First-principles data

| formula | symmetry | case | theory | remark | result |
|---|---|---|---|---|---|
| gamma-NOTa | - | Na at the Ta position (NaTa) (next to 4 N and 2 O), on 1 of 16 sublattice sites | optPBE-vdW | doubtful: it includes the strain energy of another functional's geometry | ΔE_sub 6.51 eV |
| Sr3CaZn2 | P4/mmm | (110) surface, 5.5 Å film | HSE | - | computed band-gap energy 0.00 eV |
| FePPd | #129 | (1 0 0) slab, t_film = 7.2 Å | r²SCAN | - | mean NN distance 2.274 angstrom; film thickness t from the outermost nuclear positions 6.065 angstrom; shortest interatomic distance d_min 2.236 angstrom |
| Pb3SSeTe | #12 | (1 0 0) slab, t_film = 13.0 Å | GGA-PBEsol | - | computed lowest direct bandgap 0.657 eV |